## amorphous In-Ga-Zn-O (In:Ga:Zn = 3:2:1), Ga atom (bonded to 4 O; 3.43 Å from the defect) at interstitial H (charge +1; as a hydroxyl; nearest metals In at 2.4 Å, In at 2.6 Å, Ga at 3.0 Å, In at 3.1 Å and In at 3.3 Å)
r2SCAN results
remark: such values missed their lab check; a learned potential made the glass
⁷¹Ga quadrupole coupling constant (C_Q): 10.2 MHz
quadrupolar asymmetry: 0.09

## amorphous Ga-Zn mixed oxide with a molar Ga-to-Zn ratio of 5:1, Ga atom (bonded to 4 O at 1.82 to 1.86 Å), non-defective cell, melt-quench realization 7
HSE06 on r2SCAN geometries results
remark: such values missed their lab check; a learned potential made the glass
⁷¹Ga quadrupole coupling constant (C_Q): -9.9 MHz